| Formula | System | Theory | Spin polarization near the Fermi level [%] | Largest atomic spin magnetic moment [μB] | experiment |
|---|---|---|---|---|---|
| CuAl2-type iron digermanide | uniaxially strained by +3% along [100] | BEEF-vdW | -2.42 | 1.502 | unstrained FeGe2 (I4/mcm): ordered moment 1 μB (for Fe, 4.2 K, approximate) |